- ThSb2Te (Cmcm): r²SCAN+rVV10 average volume per atom 30.8 Å^3/atom
- BaCaSiS4 (Pnma): DFT (r2SCAN) average volume per atom 25.9 Å^3/atom
- TaO2F (tantalum dioxyfluoride) (Pmma), without spin polarization: r²SCAN+rVV10 average volume per atom 14.9 Å^3/atom
- Nb2WO6(SeO4)2 (C2): HSE06+D3 average volume per atom 14.2 Å^3/atom